First-principles data

r2SCAN gives LaNiSb2 [P4/nmm] a percentage change in lattice constant a for a volume change of 1% of 0.28 and a percentage change in lattice constant c for a volume change of 1% of 0.44.
r2SCAN predicts that the Fe-Ni compound FeNi3 [P6_3/mmc] has a percentage change in lattice constant a for a volume change of 1% of 0.33 and a percentage change in lattice constant c for a volume change of 1% of 0.34.
r2SCAN gives the La-Rh compound LaRh3 [R-3m] a percentage change in lattice constant a for a volume change of 1% of 0.33 and a percentage change in lattice constant c for a volume change of 1% of 0.35.
r2SCAN gives Cr3B2 [P4/mbm] a percentage change in lattice constant a for a volume change of 1% of 0.34 and a percentage change in lattice constant c for a volume change of 1% of 0.31.
r²SCAN+rVV10 predicts that K2 P2 S6 [Immm] has a percentage change in lattice constant a for a volume change of 1% of 0.25, an axial strain ε_b (%) at a volume strain of 1% of 0.54 and a percentage change in lattice constant c for a volume change of 1% of 0.21.
r2SCAN predicts that rhodium manganese antimonide (Rh2MnSb) [I4/mmm] has a percentage change in lattice constant a for a volume change of 1% of 0.37 and a percentage change in lattice constant c for a volume change of 1% of 0.26.
r2SCAN predicts that strontium zinc ruthenium oxide (Sr2ZnRuO6) [C2/m] has a percentage change in lattice constant a for a volume change of 1% of 0.33, an axial strain ε_b (%) at a volume strain of 1% of 0.35 and a percentage change in lattice constant c for a volume change of 1% of 0.29.
r2SCAN gives Ba2 Cu1 H6 O6 [P2_1/c] a percentage change in lattice constant a for a volume change of 1% of 0.43, an axial strain ε_b (%) at a volume strain of 1% of 0.25 and a percentage change in lattice constant c for a volume change of 1% of 0.28.